W(110) (clean), band of the skeletal bend at Si bonded to three C and three W (mixed with the W-C stretch of CH3 bonded to Si and W; symmetric W-Si stretch of Si bonded to three C and three W; one mode per cell) at the reacting site after the step SiMe3(NMe2) → SiMe3* + NMe2*, cell area 1.1 nm² / rev-vdW-DF2 (remark: such values missed their lab check in r2SCAN+rVV10; the product may have lower forms) / vibrational frequency in the harmonic approximation: 323 cm-1
bare GaN(10-10), gain peak (mostly the antisymmetric deformation of CH3 bonded to N) in the infrared difference spectrum (after less before, reacting groups only, field normal to the surface, 20 cm-1 line width) of the step SiMe3(NMe2) → SiMe3* + NMe2*, 1.0 nm² cell / r2SCAN+rVV10 (remark: the product may have lower forms) / vibrational frequency in the harmonic approximation: 1431 cm-1
hydroxylated (-111) face of monoclinic-phase HfO₂ with singly coordinated OH at 2.3 nm⁻² and bridging OH at 2.3 nm⁻², band of the bend of OH bonded to two Hf (mixed with the symmetric Hf-O stretch of OH bonded to two Hf; the 6th highest in wavenumber of 6 such; one mode per cell) at the reacting site after the step O-H* + TaCl5 → O-TaCl4* + HCl, cell area 1.3 nm² / rev-vdW-DF2 (remark: such values missed their lab check in r2SCAN+rVV10; the product may have lower forms; less sure, as it couples to atoms that were held) / vibrational frequency in the harmonic approximation: 549 cm-1
Mo(110) (clean), band of the rock of CH3 bonded to C (mixed with the bend of CH bonded to two C and three Mo; bend of CH bonded to two C, Mo and Pt; one mode per cell) at the reacting site after the step Pt(MeCp)Me3 → Pt(MeCp)Me2* + Me*, cell area 1.1 nm² / DFT-PBEsol (remark: such values missed their lab check in r2SCAN+rVV10; other bonds also changed, which the equation doesn't show; the product may have lower forms) / vibrational frequency in the harmonic approximation: 982 cm-1
α-cristobalite SiO₂(101) surface with 4.9 single silanol groups per nm², band of the skeletal bend at CH bonded to two C and Ru (mixed with the antisymmetric Ru-C stretch of CH bonded to two C and Ru; the higher in wavenumber of 2 such; one mode per cell) at the reacting site after the step Ru(chd)(CO)3 → Ru(chd)(CO)2* + CO (chd = 1,3-cyclohexadiene), cell area 1.6 nm² / r2SCAN+rVV10 (remark: such values missed their lab check in r2SCAN+rVV10; the product may have lower forms) / vibrational frequency in the harmonic approximation: 635 cm-1
β-Si3N4(0001) with 6.0 NH2 and 6.0 NH per nm², band of the twist of CH2 bonded to C and N (mixed with the rock of CH3 bonded to C; the lower in wavenumber of 2 such; one mode per cell) at the reacting site before the step N-Hf(NH2)(NEtMe)2* + NH3 → N-Hf(NH2)2(NEtMe)* + HNEtMe (earlier: Hf(NEtMe)4 binds at N-H and loses NEtMe as HNEtMe, then NH3 replaces the grafted group's NEtMe with NH2, releasing HNEtMe), 1.5 nm² cell / r2SCAN+rVV10 (remark: such values missed their lab check in r2SCAN+rVV10) / vibrational frequency in the harmonic approximation: 1294 cm-1
a-InGaZnO₄ terminated by OH at an areal density of 6.9 nm⁻², band of the antisymmetric deformation of SiH3 bonded to O (the lower in wavenumber of 2 such; one mode per cell) at the reacting site after the step O-H* + SiH3(NiPr2) → O-SiH3* + HNiPr2, cell area 1.2 nm² / r2SCAN+rVV10 (remark: such values missed their lab check in r2SCAN+rVV10; one small patch, and a learned potential made the glass; the product may have lower forms) / vibrational frequency in the harmonic approximation: 934 cm-1 / harmonic wavenumber after deuteration (H → D): 678 cm-1
Ru(0001), with a quarter layer of O in hcp hollows (2×2), band of the umbrella of CH3 bonded to Al and Ru (one mode per cell) at the reacting site after the step AlMe3 → AlMe2* + Me*, 1.0 nm² cell / DFT-PBEsol (remark: such values missed their lab check in r2SCAN+rVV10; the product may have lower forms) / vibrational frequency in the harmonic approximation: 1145 cm-1
bixbyite In₂O₃ [Ia-3], complex formed by a silicon atom occupying an indium lattice site and the oxygen self-interstitial, charge -1, C1 symmetry, local vibrational mode: the 2nd highest of 6 found about its light atoms, mainly a stretch of O-Si / DFT-r2SCAN (remark: its lab check passed, but had no case like this; further local modes may be missing) / vibrational frequency in the harmonic approximation: 910 cm-1 / harmonic LVM frequency ω with ³⁰Si instead of ²⁸Si as the defect Si atom: 898 cm-1 / harmonic vibrational frequency with ¹⁸O substituted for ¹⁶O at the defect O atom: 907 cm-1 / ¹⁸O-labelled mode wavenumber in the harmonic approximation (label replacing one ¹⁶O at 1.64 Å from the Si of the defect): 887 cm-1
hydroxylated α-Al₂O₃(0001) surface with 15.3 bridging OH groups per nm², band of the bend of OH bonded to two Al (one mode per cell) at the reacting site after the step O-MoCl4* + H2O → O-MoCl3(OH)* + HCl (earlier: MoCl5 binds at O-H and loses Cl as HCl), cell area 1.4 nm² / r2SCAN+rVV10 (remark: such values missed their lab check in r2SCAN+rVV10; the product may have lower forms) / vibrational frequency in the harmonic approximation: 849 cm-1 / harmonic wavenumber after deuteration (H → D): 685 cm-1
rutile GeO₂, complex formed by an oxygen vacancy defect and an interstitial hydrogen atom, charge +1, C2v symmetry, local vibrational mode: the 2nd highest of 3 / RPBE at r2SCAN's lattice (remark: the H fills the vacancy) / vibrational frequency in the harmonic approximation: 996 cm-1
otherwise clean Si(001)-(2×1) surface, band of the wag of SiH2 bonded to two Ge (one mode per cell) at the reacting site before the step SiH2* → SiH* + H* (bridging neighbouring atoms of two dimers in one row (Ge and Ge)), cell area 2.4 nm² / DFT-PBEsol / vibrational frequency in the harmonic approximation: 599 cm-1
AlN(10-10) fully covered with Al–NH₂ and N–H groups (one adsorbate per top-layer Al or N), band of the rock of NH2 bonded to Al and Mo (one mode per cell) at the reacting site after the step N-H* + MoO2Cl2 → N-MoO2Cl* + HCl, cell area 0.9 nm² / r2SCAN+rVV10 (remark: the product may have lower forms; less sure, as it couples to atoms that were held) / vibrational frequency in the harmonic approximation: 608 cm-1
2H-MoS2 [P63/mmc], Ti on Mo's site next to interstitial H, 2H polytype, at the measured lattice, charge -1, Cs symmetry, local vibrational mode: the 3rd highest of 3, a bend or wag of H across its bond to S / RPBE (remark: the structure may be metastable in r2SCAN) / vibrational frequency in the harmonic approximation: 501 cm-1
ZnO, complex formed by an aluminum atom occupying a zinc lattice site and a lithium atom occupying a zinc lattice site, charge 0, Cs symmetry, local vibrational mode: the 10th highest of 10, in a phonon gap / DFT-r2SCAN (remark: its lab check passed, but had no case like this) / vibrational frequency in the harmonic approximation: 309 cm-1
GaP, complex formed by a nitrogen atom occupying a phosphorus lattice site and a zinc atom occupying a gallium lattice site, charge -1, C3v symmetry, local vibrational mode: the 2nd highest of 2 / HSE06 at r2SCAN's lattice / vibrational wavenumber in the harmonic approximation using a cell with 64 sites and a single k point: 448 cm-1
hydroxylated monoclinic ZrO2(001), with 7.5 bridging OH per nm², band of the Hf-Cl stretch of Cl bonded to Hf (2 modes per cell) at the reacting site after the step O-H* + HfCl4 → O-HfCl3* + HCl, 1.1 nm² cell / rev-vdW-DF2 (remark: such values missed their lab check in r2SCAN+rVV10; the product may have lower forms; less sure, as it couples to atoms that were held) / intensity-weighted band centre (harmonic): 316 cm-1
MgO, complex formed by a lithium atom occupying a magnesium lattice site and an interstitial hydrogen atom, charge 0, Cs symmetry, local vibrational mode: the 2nd highest of 2, a bend or wag of H across its bond to O / DFT-r2SCAN / vibrational frequency in the harmonic approximation: 1220 cm-1 / wavenumber ν̃ in the harmonic approximation for ²H on the defect's H site: 909 cm-1 / harmonic vibrational wavenumber after ⁷Li → ⁶Li substitution of the defect Li atom: 1225 cm-1